At the HSE06 level, Mg on Si's site next to Sc on Si's site in 4H-SiC [P63mc] (4H polytype, charge +1, spin 2, on the hexagonal site of Si and the quasi-cubic site of Si, about Cs symmetry, nucleus: C with 4 Si at 1.87 to 1.90 Å, 2.8 Å from the atom with the most spin, mean of 2 alike) (remark: the ground state is unsure) shows a principal ¹³C hyperfine value (smallest in size) of 2.50 MHz, a principal ¹³C hyperfine value (middle in size) of 2.66 MHz, a principal ¹³C hyperfine value (largest in size) of 8.05 MHz and a core-polarization part of the isotropic ¹³C hyperfine coupling of -2.00 MHz.